With mBEEF, we obtain for Nb2Ru3Sn2 (R3m) a mean atomic volume of 17 Å^3/atom.